Computed values

MoNb₂S₈Ta (space group No. 187), +3% [11̄00] uniaxial strain / r²SCAN+D3(BJ) / electronic density of states near the Fermi level (within about 0.4 eV) 0.510 states/eV per atom / energy difference ΔE with respect to the unstrained lattice 8.774 meV per atom / applied uniaxial stress (σ > 0 for tension) 5.001 GPa
ordered Hf₂.₅Zr₀.₅Se₄ (space group No. 1) / LDA / electronic density of states near the Fermi level (within about 0.4 eV) 0.521 states/eV per atom
MoNbS₈W₂ (space group No. 156) / r²SCAN+rVV10 / electronic density of states near the Fermi level (within about 0.4 eV) 0.195 states/eV per atom
SrMoFeP2 (space group I-4m2), spins 120° spiral / PBEsol / electronic density of states near the Fermi level (within about 0.4 eV) 0.718 states/eV per atom / maximum spin magnetic moment on a single atom 1.688 μ_B / energy relative to the FM-initialized state 8.731 meV per Fe atom